r²SCAN predicts that orthorhombic Gd3NbO7 (space group Cmcm) has a volume per atom of 13.7 Å^3/atom.